Compound & Symmetry & Functional & Energy separation to the next valence band of the same spin [eV] \\
\hline
CsNiAsO$_4$ & R$\bar{3}$, rhombohedral & r2SCAN+U & 0.00 \\
Sr$_2$CoGaO$_5$ & Cmc2$_1$, orthorhombic & r2SCAN+U & 0.00 \\